DFT results

lanthanum gallium oxide LaGaO3 (space group No. 221) by DFT (r2SCAN) -> per-atom electron population of the occupied La(5d) states 1.1, centroid of the occupied La 5d PDOS (E_VBM = 0) -2.27 eV, per-atom electron population of the occupied La(4f) states 0.2, centroid of the occupied La 4f PDOS (E_VBM = 0) -1.41 eV, per-atom electron population of the occupied Ga(4s) states 0.4, centroid of the occupied Ga 4s PDOS (E_VBM = 0) -5.96 eV
La8AsSe3S4 (space group No. 166) by r2SCAN+rVV10 -> per-atom electron population of the occupied La(5d) states 2.1, per-atom electron population of the occupied La(4f) states 0.2, centroid of the occupied La 4f PDOS (EF = 0) -2.39 eV, per-atom electron population of the occupied As(4s) states 1.4, centroid of the occupied As 4s PDOS (EF = 0) -10.64 eV, per-atom electron population of the occupied As(4p) states 3.7
V2Cr4Ge3C3 (space group No. 15) by DFT (r2SCAN) -> per-atom electron population of the occupied Ge(4p) states 2.8, centroid of the occupied Ge 4p PDOS (EF = 0) -3.99 eV, per-atom electron population of the occupied C(2p) states 3.3, centroid of the occupied C 2p PDOS (EF = 0) -4.82 eV
C24H16HgMn2N4S6Sb2 (space group No. 2) by r2SCAN+rVV10 -> per-atom electron population of the occupied N(2p) states 3.3, centroid of the occupied N 2p PDOS (E_VBM = 0) -5.65 eV, per-atom electron population of the occupied H(1s) states 0.6, centroid of the occupied H 1s PDOS (E_VBM = 0) -7.28 eV, per-atom electron population of the occupied Mn(3d) states 5.3, centroid of the occupied Mn 3d PDOS (E_VBM = 0) -2.30 eV
calcium scandium nickel phosphide CaScNi2P2 (space group No. 164) by DFT (r2SCAN) -> per-atom electron population of the occupied Sc(3d) states 1.8, centroid of the occupied Sc 3d PDOS (EF = 0) -2.55 eV, per-atom electron population of the occupied Ni(3d) states 9.0, centroid of the occupied Ni 3d PDOS (EF = 0) -1.95 eV, per-atom electron population of the occupied P(3p) states 4.2, centroid of the occupied P 3p PDOS (EF = 0) -3.77 eV
Ba-Ca-Zn compound BaCaZn3 (space group No. 63) by DFT (r2SCAN) -> per-atom electron population of the occupied Ba(5p) states 6.0, centroid of the occupied Ba 5p PDOS (EF = 0) -13.89 eV, per-atom electron population of the occupied Zn(3d) states 10, centroid of the occupied Zn 3d PDOS (EF = 0) -7.38 eV
C26H18Cl6FeN10S2 (space group P-1) by r2SCAN+rVV10 -> per-atom electron population of the occupied Fe(3d) states 6.5, centroid of the occupied Fe 3d PDOS (E_VBM = 0) -1.10 eV, per-atom electron population of the occupied C(2p) states 2.5, centroid of the occupied C 2p PDOS (E_VBM = 0) -6.16 eV, per-atom electron population of the occupied N(2p) states 3.1, centroid of the occupied N 2p PDOS (E_VBM = 0) -5.79 eV
Zr-Sn compound Zr20Sn13 (space group No. 10) by DFT (r2SCAN) -> per-atom electron population of the occupied Zr(4d) states 3.1, centroid of the occupied Zr 4d PDOS (EF = 0) -1.63 eV, per-atom electron population of the occupied Sn(5s) states 1.3, centroid of the occupied Sn 5s PDOS (EF = 0) -7.85 eV, per-atom electron population of the occupied Sn(5p) states 3.0, centroid of the occupied Sn 5p PDOS (EF = 0) -2.63 eV
Pt2GaGe (space group P21/m) by DFT (r2SCAN) -> per-atom electron population of the occupied Pt(5d) states 8.9, centroid of the occupied Pt 5d PDOS (EF = 0) -3.98 eV, per-atom electron population of the occupied Ga(4s) states 1.2, centroid of the occupied Ga 4s PDOS (EF = 0) -7.07 eV, per-atom electron population of the occupied Ga(4p) states 2.1, centroid of the occupied Ga 4p PDOS (EF = 0) -4.11 eV
YNiCuGa2 (space group I-4m2) by DFT (r2SCAN) -> per-atom electron population of the occupied Y(4d) states 2.0, centroid of the occupied Y 4d PDOS (EF = 0) -2.38 eV, per-atom electron population of the occupied Ni(3d) states 8.9, centroid of the occupied Ni 3d PDOS (EF = 0) -1.76 eV, per-atom electron population of the occupied Cu(3d) states 9.7, centroid of the occupied Cu 3d PDOS (EF = 0) -3.45 eV
melilite-type Ho2Be2GeO7 by DFT (r2SCAN) -> per-atom electron population of the occupied O(2p) states 5.0, centroid of the occupied O 2p PDOS (E_VBM = 0) -2.11 eV
Ag3OsI2F6 (space group No. 12) by DFT (r2SCAN) -> per-atom electron population of the occupied Ag(4d) states 9.9, centroid of the occupied Ag 4d PDOS (E_VBM = 0) -2.46 eV, per-atom electron population of the occupied Os(5d) states 5.0, centroid of the occupied Os 5d PDOS (E_VBM = 0) -5.26 eV, per-atom electron population of the occupied I(5p) states 5.3, centroid of the occupied I 5p PDOS (E_VBM = 0) -2.23 eV
PrCuGa3 (space group I4mm) by DFT (r2SCAN) -> per-atom electron population of the occupied Ga(4p) states 2.2, centroid of the occupied Ga 4p PDOS (EF = 0) -3.24 eV
strontium rhodium antimonide SrRhSb (space group No. 14) by r2SCAN+rVV10 -> per-atom electron population of the occupied Rh(4d) states 8.7, centroid of the occupied Rh 4d PDOS (EF = 0) -2.29 eV, per-atom electron population of the occupied Sb(5s) states 1.7, centroid of the occupied Sb 5s PDOS (EF = 0) -9.95 eV, per-atom electron population of the occupied Sb(5p) states 3.8, centroid of the occupied Sb 5p PDOS (EF = 0) -3.28 eV
RbPbInCl6 (space group P-31c) by r2SCAN+rVV10 -> per-atom electron population of the occupied Rb(4p) states 6.0, centroid of the occupied Rb 4p PDOS (E_VBM = 0) -8.69 eV, per-atom electron population of the occupied Pb(6s) states 2.0, centroid of the occupied Pb 6s PDOS (E_VBM = 0) -5.54 eV, per-atom electron population of the occupied Pb(6p) states 1.2, per-atom electron population of the occupied In(5s) states 0.8
La-Pt-Au compound LaPtAu (space group No. 12) by DFT (r2SCAN) -> per-atom electron population of the occupied La(5d) states 2.1, centroid of the occupied La 5d PDOS (EF = 0) -3.02 eV, per-atom electron population of the occupied La(4f) states 0.2, centroid of the occupied La 4f PDOS (EF = 0) -2.54 eV, per-atom electron population of the occupied Pt(5d) states 9.0, centroid of the occupied Pt 5d PDOS (EF = 0) -3.10 eV